DFT-r2SCAN predicts that CdGa4P4S (R3m, rhombohedral) has a hole effective mass mh* harmonically averaged over directions of 0.263 m0.

DFT-PBEsol predicts that Cs2LiCoF6 (P-3m1, trigonal) has a mass density of 4.474 g/cm³, a mean distance to the closest neighbouring atom of 2.169 Å, a lattice parameter a of 6.175 Å, a c of 5.010 Å and a mean bond length between the Co site and its 6 nearest neighbours of 1.923 Å.

PET-OMat-S (machine-learned potential) gives Ta3SnSi (Cmmm, orthorhombic) a lowest optical phonon frequency at Γ (imaginary shown as negative) of 66.83 cm⁻¹.

DFT-PBEsol predicts that CsTlNaYCl6 (F-43m, cubic) (remark: doubtful; without LO-TO splitting) has an ω_max(Γ) of 294 cm⁻¹.

MS-B86bl gives SrCuSb (P4/nmm, tetragonal) a formation enthalpy of -0.63 eV atom⁻¹.

MEAM (force field) gives Fe6Co (R-3m, rhombohedral) an arithmetic mean of the Voigt and Reuss shear moduli of 83.37 GPa, a Hill Young's modulus EH of 217.7 GPa, an elastic constant C11 of 330.5 GPa, an elastic constant C12 of 127.8 GPa, an elastic constant C13 of 99.52 GPa and an elastic constant C33 of 365.4 GPa.

r²SCAN+D3(BJ) gives MgCdGe2As4 (C2, monoclinic) (I-4 atomic arrangement) a computed energy gap of 0.71 eV.

DFT-r2SCAN predicts that KPH (P1, triclinic) (uniaxial ε_[100] = +3%, ε⊥ = 0) (remark: doubtful: this method may have relaxed the cell to another structure than the given one) has a computed smallest direct gap of 2.354 eV.